Calculated properties

- gaseous IrCl3(NH2), name: amidotrichloroiridium: ωB97M-V//ωB97X-D3(BJ) Ir 5d component of the MO emptied upon vertical ionization 51 %, Cl 3p component of the MO emptied upon vertical ionization 46 %, RMS radius of the orbital vacated by vertical ionization 1.9 Å
- gas-phase dissociation ReMe → Re + CH3: ωB97M-V//ωB97X-D3(BJ) (remark: not checked against measurements) bond dissociation energy (BDE) at 0 K 2.04 eV
- gallium nitride (GaN), sodium substituting for gallium, charge +1, spin 3/2, about C3v symmetry, nucleus: Ga with 4 N at 1.94 to 2.01 Å, 4.95 Å from the atom with the most spin: DFT-HSE06 (remark: the isotropic part lacks core polarization) ⁶⁹Ga principal hyperfine coupling constant (smallest in magnitude) -2.76 MHz, ⁶⁹Ga principal hyperfine coupling constant (second largest in magnitude) -3.23 MHz, principal value of A(⁶⁹Ga) with the greatest magnitude -3.23 MHz
- Si, pair made of nitrogen in an interstitial position and an antimony substitutional, charge +1, Cs symmetry, local vibrational mode: the highest of 2: DFT-r2SCAN ν_harm 898 1/cm, harmonic frequency calculated in the 64-atom host supercell with one k-point 930 1/cm, harmonic vibrational frequency with the defect's ¹⁴N replaced by ¹⁵N 875 1/cm
- CF2Cl + Cl channel of gas-phase CF2Cl2 dissociation: ωB97M-V//ωB97X-D3(BJ) (remark: not checked against measurements) bond dissociation energy (BDE) at 0 K 3.51 eV
- gas-phase dissociation RuCp(dmpd)⁺ → RuCp⁺ + dmpd, dmpd: 2,4-dimethylpentadienyl: ωB97M-V//ωB97X-D3(BJ) (remark: not checked against measurements) energy change on dissociation at 0 K 4.18 eV
- Ga dangling bond (backed by three N) with added H near the interface of SiO2 on the polar faces of Al0.25Ga0.75N, 0.5 Å into the Al0.25Ga0.75N from interface 1, the metal face, (0001), of Al0.25Ga0.75N against SiO2: DFT-HSE06 (remark: one site in one model; the passivant doesn't stay bonded at the defect; the defect moves or rebonds away from this site) net spin magnetic moment in charge state +2 0.00 μB
- low-density amorphous InGaZnO4 (5.24 g/cm³), In atom (bonded to 5 O at 2.03 to 2.42 Å), defect-free, quenched sample 2: DFT-r2SCAN (remark: such values missed their lab check, which had only other elements; a learned potential made the glass) ¹¹⁵In C_Q -319 MHz, quadrupolar asymmetry parameter η_Q 0.65
- a parallel bilayer of MoS2 sliding from AbA BcB to AbA CaC stacking, under a vertical pressure of 4 GPa, sites lettered from the bottom, anions in capitals: DFT (LDA) (remark: not checked against measurements) E_DW (shear wall, FK model) 1.675 eV/nm, tensile domain wall energy γ_DW from the Frenkel-Kontorova model 2.696 eV/nm, FK-model width of a tensile domain boundary 3.67 nm
- hydroxylated (-111) face of monoclinic-phase HfO2 bearing 2.3 terminal and 2.3 bridging OH groups per square nanometer, C atom (in C12H30HfN3; bonded to 2 H, N and C; one of 5 alike) of the adsorbed product of the step O-H* + Hf(NEt2)4 → O-Hf(NEt2)3* + HNEt2, coverage 0.76 per nm²: HSE06 ΔSCF on r²SCAN+rVV10 geometries (remark: its lab check passed, but had no case like this; the product may have lower forms) C 1s core ionization energy (relative to the vacuum level of the surface with no adsorbate, calibrated using one experimental peak) 290.59 eV
- β-N4Si3, pair made of a nitrogen vacancy and aluminum substituting for silicon, charge +1, spin 1/2, on the N site with 3 Si at a mean 1.73 Å, about Cs symmetry, nucleus: Al with 3 N at 1.77 Å, part of the defect, 3.46 Å from the atom with the most spin: DFT-HSE06 (remark: this charge is never the stable one) ²⁷Al C_Q 30.4 MHz, electric field gradient asymmetry parameter 0.14, net spin within the atom's Voronoi cell 0.089 electrons, l = 0 projected spin population in the atom's PAW sphere 0.002 electrons, spin-up minus spin-down p occupation in the atom's PAW sphere 0.007 electrons, atomic d spin population ρ_d (PAW sphere) 0.004 electrons
- clean Ru(0001), isopropoxodimethylaluminium adsorbed on a full inhibitor layer of acetylacetone (enol) (bound by Hacac → C5H7O2* + ½ H2; 2.5 per nm²), less one molecule per cell,, 1.57 nm² cell: r²SCAN+rVV10 smallest separation between an Al atom of the molecule and an O atom of an inhibitor 1.90 Å, z-position of the precursor Al relative to the top heavy atom of the undisturbed layer 0.7 Å, net QTAIM (Bader) charge of the adsorbed species 0.11 e
- Σ57 (445)[1-10] symmetric tilt grain boundary in CsCl-type RhAl: DFT-r2SCAN (remark: a lower structure may exist) distance from the center of the largest interstitial hole to the nearest nucleus 2.08 Å
- near-interface Sn_Ga plus H in an a-HfO2/a-InGaZnO4 stack, 6.2 Å into the amorphous InGaZnO4 from interface 1: DFT-HSE06 (remark: one site in one model; this method missed its lab check) Fermi-contact term A_iso for Sn-119, atom of highest spin density, q = +1 -16031.1 MHz
- intermetallic PdBi (space group P63/mmc, no. 194): PBEsol + Boltzmann transport with electron-phonon scattering (remark: the same calculation in r2SCAN missed its lab check on Hall coefficients for a constant mean free path) low-field Hall coefficient R_0 for H ∥ a at T = 295 K -0.859 ×10⁻¹⁰ m³/C, low-field ordinary Hall coefficient R_H at 295 K for B ∥ c -1.88 ×10⁻¹⁰ m³/C, direction-averaged ordinary low-field Hall coefficient R_H at 295 K (negative for electrons) -1.20 ×10⁻¹⁰ m³/C, phonon-limited μ_H at 295 K (from directional averages) 11 cm²/Vs
- the reaction SiBrCH3* → SiCH3* + Br* on Si-terminated Mo3Si(110): r²SCAN+rVV10//rev-vdW-DF2 (remark: the same calculation in rev-vdW-DF2 missed its lab check) forward activation barrier from the adsorbed reactant 0.23 eV